Simulation summary

Q: What does r²SCAN give for an N vacancy in a stack of monoclinic HfO2(010) between TiN(001) electrodes with 3.7 more O per nm² (depth in electrode 4.2 Å (from interface 1), coordination 6 Ti, sheet density 9.4×10¹³ cm⁻²) (remark: one site in one model; includes a wider rearrangement of the stack; only its sign was checked against measurements)?
A: The change in electron barrier height, ΔΦB,n (positive = higher EWF) is 0.10 eV.